| Crystal | Symmetry | System | Method | Result |
|---|---|---|---|---|
| trigonal RbLiGeF6 | P312 | (11-20) face, film thickness 7.8 Å | GGA-PBEsol | surface formation energy 0.61 J/m2 |
| orthorhombic CaNiSi2 | Cmcm | - | GGA-PBEsol | Debye temperature from elastic constants 495.6 K |
| LuScTa2O8 | P2 | - | GGA-PBEsol | formation energy per atom -3.29 eV atom⁻¹ |
| wolframite-type gallium orthoniobate | - | (001) face, film thickness 7.4 Å | HSE06 | mean NN distance 1.879 angstrom; film thickness (nucleus to nucleus) 6.582 angstrom; min. internuclear distance 1.795 angstrom |